Within DFT (r2SCAN), triclinic iron dioxide (FeO₂) (P1̄, no. 2) is found to have a formation energy of -1.22 eV per atom.

trigonal NdC₄SeI (P3̄m1, no. 164) was studied in DFT (r2SCAN), where its volume equals 22.5 Å³ per atom.

Within r2SCAN+U, trigonal FeCu₃F₆ (P3̄1m, no. 162) is found to have a calculated band gap of 0.83 eV.

Within r2SCAN, under hydrostatic pressure, ZrO2 (P42/nmc) is found to have a bulk modulus under hydrostatic pressure of 182 GPa.